First-principles data

With r2SCAN, we obtain for KScGeBr3Cl3 in P1 a frequency of the lowest Γ-point optical mode (negative values denote imaginary frequencies) of 22.86 cm⁻¹, an average electronic part of the relative permittivity of 3.416 and an orientationally averaged refractive index in the long-wavelength limit of 1.848.
With PBEsol, we obtain for Co2NiIn3 in P4/mmm, No. 123 a magnetic moment of 0.20 μB per atom.